DFT results

titanium monosilicide (TiSi), (100) surface slab, thickness ≈ 10 Å, Cu substituted for the outermost Si | WC | DOS near EF (about ±0.2 eV) 0.787 states/eV per atom | electron spin polarization in an energy window around EF 23.88 % | maximum site-projected spin moment 0.710 μB
niobium (Nb), (111)-oriented surface, 8.5 Å slab | PBE | DOS near EF (about ±0.2 eV) 1.277 states/eV per atom
Sb8PTe11, two-dimensional (2D) nanosheet | LDA | work function Φ 5.25 eV
copper (Cu), (001) surface slab, thickness ≈ 7 Å, Al substituted for the outermost Cu | PBEsol | work function Φ 4.50 eV
SnPbGe2Se4 (space group Pm, monoclinic) | optB88-vdW | me* 0.28 m0
GaAl2As3 (space group I-4m2), (100) surface, 8.0 Å film | MACE-MPA-0 (machine-learned potential) | specific surface energy 0.62 J/m^2
PtCuAl4 (space group I422), (100) surface, 12.2 Å film | PBE (remark: doubtful: it includes the strain energy of another functional's geometry) | specific surface energy 1.36 J/m^2
intermetallic FePtNi (space group P3m1, trigonal), gallium incorporated on the platinum sublattice, 11.1% Ga substitution | vdW-DF2 | DOS near EF (about ±0.4 eV) 0.914 states/eV per atom | electron spin polarization in an energy window around EF -52.91 % | net spin magnetization integrated over the cell 32.35 μB | maximum site-projected spin moment 2.756 μB